Li replacing Mg in ordered Mg$_{0.5}$Hg$_{0.5}$Te (space group P3m1, No. 156) (1 in 9) was studied in r²SCAN, where its energy of substitution equals 0.82 eV.

Se replacing Zn in chalcopyrite zinc silicon diarsenide (space group I-42d, No. 122) (1 in 10) was studied in HSE06, where its energy of substitution equals 2.85 eV.

Within PET-OMat-S (machine-learned potential), Mo replacing Ru in Ru-Co-Ni-Al compound Ru$_{2}$CoNi$_{2}$Al$_{5}$ (space group P4/mmm, No. 123) (1 in 8) is found to have an energy of substitution of 1.66 eV.

Within LDA, Sn replacing Si in Ti$_{3}$SiN$_{2}$ (space group P6$_{3}$/mmc, No. 194) (1 in 8) (remark: doubtful: it includes the strain energy of another functional's geometry) is found to have an energy of substitution of 0.97 eV.

Within r²SCAN, Ge substituting for B in In2BNP2 (space group P3m1) (1 in 4) (remark: doubtful: it includes the strain energy of another functional's geometry) is found to have an energy of substitution of 0.20 eV.

Ag substituting for Cd in CdZn3Se3Te (space group R3m) (1 in 4) was studied in r2SCAN+D3(BJ), where its energy of substitution equals 1.75 eV.

Au replacing Co in Co-Pd-Al compound CoPd$_{2}$Al$_{3}$ (space group P4/mmm, No. 123) (1 in 4) was studied in WC (remark: doubtful: it includes the strain energy of another functional's geometry), where its energy of substitution equals 0.77 eV.

Ge replacing Sb in SrMn$_{2}$Sb$_{2}$ (strontium manganese antimonide) (space group P-3m1, No. 164) (1 in 12) was studied in r2SCAN+rVV10, where its energy of substitution equals 0.93 eV.